DFT (PBE) run on GaAlP2 [R3m], (11-20) surface, 9.7 Å film finished: mean distance to the nearest neighbour = 2.360 Å, distance between the film's outermost nuclei = 8.180 Å, shortest distance between two atoms = 2.336 Å
rVV10 run on C (carbon) [R-3m], two-dimensional crystal, 2 layers finished: mean distance to the nearest neighbour = 1.426 Å
DFT (r2SCAN) run on ThRhGa(10-10) [P-62m], 6.1 Å film finished: mean distance to the nearest neighbour = 2.682 Å, distance between the film's outermost nuclei = 4.815 Å, shortest distance between two atoms = 2.570 Å
DFT (PBEsol) run on B2NP(11-20) [R3m], 5.8 Å film finished: mean distance to the nearest neighbour = 1.573 Å, distance between the film's outermost nuclei = 5.454 Å, shortest distance between two atoms = 1.433 Å